First-principles data

Crystal  Space group  System  Method  Remark  Result
pyrite-type sodium superoxide(001) surface  -  10.9 Å thick layer  MGGAC  -  ionization energy 4.52 eV
Y$_{5}$Ge$_{6}$  No. 65  point defect Ga$_{\mathrm{Ge}}$ (9-fold site), Ga doping level: 16.7%  r²SCAN+D3(BJ)-ATM  -  electronic DOS in a window of about ±0.4 eV centered on the Fermi energy 0.462 states/eV per atom
LaCu2O4  I41/a  -  PBEsol+DMFT  doubtful: the cells may differ in a second way, such as a distortion that only some of them made, so their differences needn't come from the stated change  largest paramagnetic-state d-shell local moment at long times 0.308 μ_B
LaYSeS(11-20) surface  No. 160  8.0 Å thick layer  r²SCAN+SOC  -  electronic DOS in a window of about ±0.2 eV centered on the Fermi energy 0.613 states/eV per atom
Y$_{3}$LuZn$_{4}$P$_{4}$O$_{4}$  No. 6  -  MACE-MPA-0+D3(BJ) (machine-learned potential)  -  bulk modulus B 105 GPa
InGaAl2P4  I-4  -  HSE06  -  computed largest gap near E$_{F}$ 2.376 eV; computed E$_{LUMO}$ − E$_{HOMO}$ 2.376 eV
NbWV2S5Te3  Pm  -  LDA  -  net magnetic moment μ 0.00 μ_B/atom
BaHfSn$_{2}$O$_{7}$  No. 5  -  PBEsol  -  cell volume per atom 15.6 Å³ per atom
BaRh$_{2}$In(11-20) surface  No. 166  6.9 Å thick layer  r²SCAN  -  E$_{surf}$ 1.00 J/m^2
In$_{2}$Se (indium(I) selenide)  No. 12  (001) surface plane, 12.2 Å thick layer  PBEsol  -  mean nearest-neighbour (NN) spacing 2.823 Å; height difference between the highest and lowest nuclei in the film 11.80 Å; minimum nearest-neighbour distance 2.765 Å
ilmenite nickel titanate(11-20) surface  No. 148  10.0 Å thick layer  HSE06  not the ground state  E$_{surf}$ 1.41 J/m^2
AlGeP  No. 156  -  PBEsol+D3  -  computed largest gap near E$_{F}$ 0.621 eV; computed E$_{LUMO}$ − E$_{HOMO}$ 0.621 eV
L12 VPd$_{3}$  -  point defect Zr$_{\mathrm{V}}$, 1 out of 8  r²SCAN  not the ground state; doubtful  energy of substitution -2.69 eV
InGaPAs  P2221  -  HSE06  -  cell parameter a 5.758 Å; length of lattice vector b 5.805 Å; unit cell dimension c 5.754 Å; mass density 5.015 g cm⁻³; mean nearest-neighbour (NN) spacing 2.454 Å; Ga–neighbour distance averaged over the 4 closest atoms 2.435 Å
RuSeTe  No. 198  -  MS0  doubtful: it includes the strain energy of another functional's geometry  formation energy per atom -0.45 eV per atom
TiSnS4  C2/m  -  r²SCAN+D3(BJ)  -  cell volume per atom 21.3 Å³ per atom
MgCdZn$_{4}$Te$_{6}$  No. 1  -  r²SCAN  -  computed largest gap near E$_{F}$ 1.745 eV; computed E$_{LUMO}$ − E$_{HOMO}$ 1.745 eV
Zn$_{6}$Se$_{5}$Te  No. 157  -  OFR2  -  directionally averaged hole effective mass (harmonic mean) 0.287 m_0
HfZrCN  P3m1  -  r²SCAN  -  cell parameter a 3.214 Å; unit cell dimension c 11.01 Å; mass density 9.965 g cm⁻³; mean nearest-neighbour (NN) spacing 2.283 Å; minimum nearest-neighbour distance 2.261 Å
HgIn2PbI4  C2/m  -  PET-OMat-S+D3(BJ) (machine-learned potential)  -  cell volume per atom 37.6 Å³ per atom
TaNb$_{2}$Mo$_{3}$(100) surface  No. 35  9.6 Å thick layer  HSE06  -  computed electronic band gap 0.00 eV
InSnSe$_{3}$  No. 162  2D slab, 1L  rVV10  -  electron affinity χ 5.15 eV
Cr$_{2}$Ag$_{2}$SbS$_{6}$  No. 12  -  HISS  -  computed electronic band gap 0.69 eV
Ti$_{4}$Si$_{2}$CN  No. 164  neutral point defect V$_{\mathrm{N}}$, 32-atom supercell, referenced to the pure elements  PBEsol  doubtful  energy of formation 4.49 eV
Au$_{4}$CuGa$_{2}$  No. 55  neutral point defect V$_{\mathrm{Au}}$ (13-fold site), supercell size: 28 atoms  HSE06  -  electronic DOS in a window of about ±0.4 eV centered on the Fermi energy 0.267 states/eV per atom
TiPdIn(10-10) surface  No. 189  4.4 Å thick layer  r²SCAN  doubtful  electron work function 4.27 eV
V$_{2}$CuNi  No. 12  -  r²SCAN  -  mass density 7.778 g cm⁻³; mean nearest-neighbour (NN) spacing 2.450 Å; cell parameter a 8.401 Å; length of lattice vector b 4.922 Å; unit cell dimension c 6.233 Å; β angle of the conventional unit cell 132.0 degrees
La$_{5}$SnGe$_{2}$  No. 69  neutral point defect V$_{\mathrm{Sn}}$, 32-atom supercell, referenced to the pure elements  HSE06  doubtful: it includes the strain energy of another functional's geometry  energy of formation 3.58 eV
Al$_{4}$P$_{2}$AsSb  No. 156  -  r²SCAN  -  formation energy per atom -0.53 eV per atom
tetragonal silicon disulfide  -  point defect In$_{\mathrm{Si}}$, 1 out of 16  r²SCAN  -  total spin moment per cell 1 μ_B; maximum spin magnetic moment on a single atom 0.080 μ_B
NiAg$_{11}$Sn$_{4}$  No. 25  point defect Au$_{\mathrm{Ag}}$ (site 1 of 7), 1 out of 22  r²SCAN+SOC  -  electronic DOS in a window of about ±0.4 eV centered on the Fermi energy 0.320 states/eV per atom
zinc-blende BP  F-43m  (110) surface, 19.2 Å film  LDA  -  electron affinity χ 5.40 eV